{"formula": "Cd5S2SeTe2", "sg": "Cm", "case": "(010) surface, 4.3 Å film", "xc": "hybrid DFT (HSE06)", "mean nearest-neighbour distance [Å]": 2.540, "distance between the top and bottom atomic planes of the slab [Å]": 3.337, "closest atom–atom distance [Å]": 2.458}
{"formula": "MgTeMoO6", "sg": "P21212", "xc": "DFT (r2SCAN)", "remark": "doubtful: it includes the strain energy of another functional's geometry", "enthalpy of formation [eV per atom]": -2.06}